Calculated properties

trigonal GST147 / MACE-MPA-0 (machine-learned potential) (remark: doubtful: it includes the strain energy of another functional's geometry) / formation enthalpy: -0.15 eV per atom; vs measured: formation enthalpy -135.32 kJ/mol (layered tetradymite-like, 298 K, silver-saturated, extrapolated from 455-505 K, EMF of galvanic cells)